First-principles data

InGa3P4 (space group P3m1) | r²SCAN | formation enthalpy: -0.45 eV/atom
Zn2MgTe3 (space group P3m1) | PET-OMAD-S (machine-learned potential) | formation enthalpy: -0.53 eV/atom